Simulation summary

Compound & System & Method & Remark & Mean F-Ga ICOHP (added F bonded to 1 Ga) [eV] & Mean F-Ga bond order ICOBI (added F bonded to 1 Ga) \\
\hline
GaN(10-10) with one OH on each top Ga and one H on each top N, after adsorption of 4.1 HF per nm² & 0.99 nm² cell & r²SCAN+rVV10 & a rebuilt layer, which a real surface needn't reach; from a provisional projection & -6.06 & 0.54 \\